DFT results

Q: What does GGA-PBE give for Al1 Cd1 In1 O4 (space group Imma, orthorhombic)?
A: The ΔE_f is -1.91 eV atom⁻¹.

Q: What does DFT-LDA give for Ag1 O3 Ru1 (space group Fd-3m, cubic)?
A: The ΔE_f is -0.86 eV atom⁻¹.

Q: What does r2SCAN+rVV10 give for ordered Sn0.25Si0.75O2 (space group C2/m, monoclinic) (remark: doubtful: it includes the strain energy of another functional's geometry)?
A: The ΔE_f is -2.65 eV atom⁻¹.

Task: estimate the rev-vdW-DF2 result for Ge1 Sb2 Se1 Te3 (space group R3m, rhombohedral).
Answer: ΔE_f -0.02 eV atom⁻¹

Q: What does rev-vdW-DF2 give for Ge1 Hf2 N4 (space group R3m, rhombohedral)?
A: The ΔE_f is -1.27 eV atom⁻¹.

Q: What does SevenNet-l3i5 (machine-learned potential) give for I1 Mn3 N1 Sn2 (space group R3m, rhombohedral) (remark: doubtful: it relaxed to a cell whose proportions differ from the given one's by over 8%)?
A: The ΔE_f is 0.04 eV atom⁻¹.

Task: estimate the r2SCAN+rVV10 result for wurtzite Si0.5Ge0.5 (remark: doubtful: it includes the strain energy of another functional's geometry).
Answer: ΔE_f 0.04 eV atom⁻¹

Q: What does r2SCAN meta-GGA give for ordered W0.5Mo0.5O2 (space group P-3m1, trigonal) (remark: doubtful: it includes the strain energy of another functional's geometry)?
A: The ΔE_f is -2.04 eV atom⁻¹.

Task: estimate the optB88-vdW result for ordered SnS0.5Se0.5 (space group R-3m, rhombohedral).
Answer: ΔE_f -0.52 eV atom⁻¹

Task: estimate the revPBE result for YAlN2 (space group I41/amd) (remark: doubtful: it includes the strain energy of another functional's geometry).
Answer: ΔE_f -1.04 eV atom⁻¹

Q: What does PET-OMat-S (machine-learned potential) give for full-Heusler NbFe2Al?
A: The ΔE_f is -0.37 eV atom⁻¹.

Task: estimate the DFT-LDA result for LaYNi2O6 (space group P4/mmm) (remark: doubtful: it includes the strain energy of another functional's geometry).
Answer: ΔE_f -2.40 eV atom⁻¹

Task: estimate the SevenNet-0 (machine-learned potential) result for CuO (space group P63mc) (remark: doubtful: it includes the strain energy of another functional's geometry).
Answer: ΔE_f -0.47 eV atom⁻¹
Experiment gives CuO (C2/c) a formation enthalpy of -37.1 kcal/mol (298 K).

Task: estimate the GGA-PBEsol result for ordered Sn3Sb0.5As1.5 (space group R-3m, rhombohedral).
Answer: ΔE_f 0.17 eV atom⁻¹

Q: What does GGA-PBE give for HfNb3O8 (space group Immm)?
A: The ΔE_f is -2.75 eV atom⁻¹.

Q: What does SevenNet-l3i5 (machine-learned potential) give for Ba1 S6 Sr1 V2 (space group P-6m2, hexagonal)?
A: The ΔE_f is -1.31 eV atom⁻¹.

Q: What does PET-OMat-S (machine-learned potential) give for ordered AlP0.6As0.4 (space group R3m, rhombohedral)?
A: The ΔE_f is -0.56 eV atom⁻¹.

Task: estimate the DFT-LDA result for In5 Sn1 (space group R32, rhombohedral).
Answer: ΔE_f 0.02 eV atom⁻¹

Task: estimate the PBE+D3(BJ) result for In2PSb (space group P3m1).
Answer: ΔE_f -0.07 eV atom⁻¹

Q: What does GGA-PBEsol give for Y2Sc3N5 (space group C2/m)?
A: The ΔE_f is -1.96 eV atom⁻¹.

Q: What does GGA-PBE give for ordered Mg0.5Zn0.5F2 (space group I41/a, tetragonal)?
A: The ΔE_f is -2.84 eV atom⁻¹.

Q: What does GGA-PBEsol give for hexagonal YAlO3 (space group P63/mmc)?
A: The ΔE_f is -3.36 eV atom⁻¹.
When YAlO3 (perovskite, Pnma) is measured, the formation enthalpy is -1813.4 kJ/mol (298 K).

Task: estimate the GGA-PBE result for GaInSb2 (space group P3m1).
Answer: ΔE_f -0.11 eV atom⁻¹

Task: estimate the GGA-PBEsol result for GaBAs2 (space group P-4m2).
Answer: ΔE_f 0.01 eV atom⁻¹